Simulation summary

At the DFT-r2SCAN level, the (101) facet of triclinic Bi2O2(SO3) (P1, #1) (remark: may be polar) shows a surface energy σ of 0.57 J/m². According to DFT-r2SCAN, the (101) facet of tetragonal RaAg2GeS4 (I-42m, #121) has a surface energy σ of 0.47 J/m².